- TiNb3Zn in I4mm: r2SCAN compression modulus 148 GPa